Calculated properties

ZnRhP2 [R3m] by PBEsol => mean density of states in a window of roughly ±0.2 eV centred on E_F 0.429 states/eV per atom, mean Fermi speed 6.065 10⁵ m/s
SiSn [P-3m1] by PBEsol => elastic constant C33 117.8 GPa, elastic constant C44 22.23 GPa
Al4As3P [Pmm2], +1% (001) biaxial strain by GW (G0W0 from PBE) => calculated bandgap energy 1.94 eV
N8VZr7 [P-3m1] by SevenNet-0 (machine-learned potential) => lowest optical-branch frequency at the BZ center (negative for an imaginary mode) 66.05 cm-1
AlCu4In3O8 [C2/m], -0.75% (001) biaxial strain by SevenNet-l3i5 (machine-learned potential) => elastic strain energy 1.093 meV/atom, mean in-plane stress σ_∥ (positive = tensile) -1.774 GPa
As3BiNi4 [Pmm2], -1% [100] uniaxial strain by PBE => largest As–ligand distance in the first coordination shell 2.776 Å, average Poisson strain 0.407 %
BaO6SrTiZr [Pmm2], +0.75% [001] uniaxial strain by vdW-DF-C09 => electron effective mass m* 0.59 m0
GeInNaS4 [P6_3] by PET-OMAD-S (machine-learned potential) => volume per atom 28.7 Å³/atom
NiPtSi2 [Pmc2_1], -2.25% (001) biaxial strain by r2SCAN => density of states at the Fermi energy 0.220 states/eV per atom, elastic strain energy 14.16 meV/atom, mean in-plane stress σ_∥ (positive = tensile) -7.374 GPa
B2 AuLu [Pm-3m], +2% (001) biaxial strain by LAK (remark: doubtful) => elastic strain energy 4.502 meV/atom
CsLu2RbSe4 [P-1], ordered P-1 structure by PBE+D3(BJ) (remark: doubtful: it includes the strain energy of another functional's geometry) => relative energy vs. C2/m ordering 0.545 meV/atom
NTa [P6_3mc], at 8 GPa by PBE => lowest optical-branch frequency at the BZ center (negative for an imaginary mode) 75.46 cm-1